First-principles data

DD-PBE0 on HSE06 geometries predicts that Sc on Hf's site next to W on Hf's site in monoclinic HfO2 (P21/c) (charge +2, spin 1/2, about C1 symmetry, nucleus: Hf with 7 O at 2.03 to 2.20 Å, 2.14 Å from the atom with the most spin) (remark: the isotropic part lacks core polarization) has a Hf-177 isotropic HFCC of -18.2 MHz and a ¹⁷⁷Hf anisotropic hyperfine parameter b (A∥ = a + 2b) of -0.77 MHz.
r2SCAN on HSE06 geometries gives the C-Sr pair (C_O–Sr_Hf) in ordered Hf0.5Zr0.5O2 (Pc, No. 7) (polar orthorhombic phase, Hf and Zr in alternate (001) planes, charge +1, spin 1/2, on the O site with 2 Hf and 2 Zr at a mean 2.19 Å, about C1 symmetry, nucleus: Hf with 6 O at 2.04 to 2.18 Å and 1 C at 2.36 Å, 2.36 Å from the atom with the most spin) (remark: this charge is never the stable one; the isotropic part lacks core polarization) a Hf-177 isotropic HFCC of 0.20 MHz and a ¹⁷⁷Hf anisotropic hyperfine parameter b (A∥ = a + 2b) of 3.59 MHz.
r2SCAN on HSE06 geometries gives the F-Si pair (F_O–Si_Hf) in HfSiO4 (I4_1/amd, No. 141) (charge +2, spin 1/2, about C1 symmetry, nucleus: Hf with 8 O at 2.05 to 2.56 Å, 2.15 Å from the atom with the most spin) (remark: the isotropic part lacks core polarization) a Hf-177 isotropic HFCC of -14.6 MHz and a ¹⁷⁷Hf anisotropic hyperfine parameter b (A∥ = a + 2b) of 0.42 MHz.